r²SCAN run on a-InGaZnO4 (low density, 5.53 g/cc), In atom (neighbours O at 2.09, 2.17, 2.20, 2.23 and 2.56 Å; nearest metal Ga at 2.95 Å; 1.97 Å from the defect) at an O vacancy (charge +1; the missing O was bonded to 2 In and 1 Ga; nearest metals In at 2.0 Å, Ga at 2.0 Å, In at 2.7 Å, Ga at 2.9 Å and Zn at 3.3 Å) (remark: not checked against measurements; a learned potential made the glass; this method's Ga and In couplings were 30 to 70% too small in two measured radicals; the isotropic part lacks core polarization; this form is never the stable one in HSE06) finished: isotropic ¹¹⁵In hyperfine coupling = 1436 MHz, principal ¹¹⁵In hyperfine value (smallest in size) = 1369 MHz, principal ¹¹⁵In hyperfine value (middle in size) = 1374 MHz, principal ¹¹⁵In hyperfine value (largest in size) = 1564 MHz